First-principles data

TlY₃ (R3̄m), indium substituting for thallium (InTl), doped at 1 in 9, biaxially strained by +0.75% in the (111) plane
functional: SOGGA
substitution energy: -0.3 eV

GaPd₂Y (Pnma), (100) surface plane, 10.9 Å slab
functional: PBEsol
E_surf: 1.7 J/m^2

Ga₃PtZr₂ (P6₃/mmc), neutral boron interstitial defect (Bᵢ), 36 atoms per supercell
functional: r2SCAN+SOC
DOS within ~0.4 eV of E_F: 0.589 states/eV per atom

PdRhSe₃ (R3̄)
functional: PBEsol
remark: without LO-TO splitting
highest Γ-point phonon frequency: 242 cm⁻¹

CdO (P63/mmc), (0001) surface, 4.7 Å film
functional: HSE06
IP: 6.0 eV

MgScCu2Ga2 (P-3m1)
functional: PBEsol
E_form: -0.4 eV atom⁻¹

Ag₂SrZn (R3m), (112̄0) surface plane, 4.5 Å slab
functional: r2SCAN
E_surf: 0.7 J/m^2

AlSn₃Zr₅ (P6₃/mcm), lead substituting for aluminum (PbAl), substituted fraction x = 1/4
functional: r2SCAN
lattice parameter a: 8.745 Å
length of lattice vector c: 5.922 Å
avg. dopant–NN distance (8 neighbors): 2.908 Å
relative change in volume per atom: 1.254 %